First-principles data

LAK on r2SCAN geometries gives a Zn atom (bonded to 4 O at 1.89 to 2.10 Å) in InGaZnO₄ in a low-density amorphous state at 5.24 g/cm³ (defect-free, quenched sample 1) (remark: such values missed their lab check; a learned potential made the glass) a QCC C_Q for Zn-67 of -26.0 MHz.
r2SCAN+rVV10 predicts that a C atom (in C7H6O; bonded to H, O and C, and to O of the surface) of reacted benzaldehyde (inserted into a surface Si-O bond) on dehydrated a-SiO₂ surface carrying free OH groups (1.4 per nm²) alongside strained, exposed Si atoms (coverage 0.69 per nm²) (remark: one small patch, and a learned potential made the glass; the surface is metastable, as it has a lower form; other products may be lower) has a d_C-H of 1.10 Å, a d_C-O of 1.40 Å, an interatomic distance between bonded C atoms of 1.50 Å, a C(adsorbate)-O(surface) bond distance of 1.44 Å and a vertical distance above the highest heavy atom of the adsorbate-free surface of 0.1 Å.